First-principles data

When wurtzite-type GaN with magnesium substituted on 16.7% and titanium on 16.7% of the cation sites ((0001) film, 0% biaxial strain, one Ga₃₂Mg₈Ti₈N₄₈ SQS, lowest-barrier unconstrained switching path found, 48 f.u.) is calculated with DFT (r2SCAN) (remark: not checked against measurements), the ΔEsw (switching barrier) is 91.0 meV per formula unit. We ran RPBE//rev-vdW-DF2 on the SiH₂CH₃ adsorbate on a tetragonal MoSi₂(112) slab with Si termination and a pre-existing F adlayer of 16.9 atoms nm⁻² (surface cell area 1.24 nm²) (remark: the same calculation in rev-vdW-DF2 missed its lab check on clean surfaces; the surface itself rearranges; the layer rearranges into a higher form than its reference, and a lower one may exist; an adsorbed state may be short-lived; the layer has a lower arrangement that the search missed; may include a further rebuilding of the surface) and found that its E_f [CH₄(g)/SiH₄(g)/H₂(g) reference] is 1.58 eV and its adsorption energy penalty vs. the clean surface (positive = weaker binding) is 1.74 eV.